formula & symmetry & case & method & result \\
\hline
intermetallic Hf$_{5}$In$_{11}$ & No. 99 & - & MACE-MPA-0 (machine-learned potential) & formation energy per atom -0.08 eV per atom \\
O3 Sc8 Te1 & No. 107 & - & MACE-MPA-0 (machine-learned potential) & formation energy per atom -1.61 eV per atom \\
NaUO4 & R-3m & +2.4% biaxial strain in the (0001) plane & r²SCAN & lattice strain perpendicular to the (0001) planes -2.432 % \\
ordered Sn$_{0.5}$Si$_{0.5}$O$_{2}$ & No. 216 & - & PBEsol & cell volume per atom 22.4 Å³/atom \\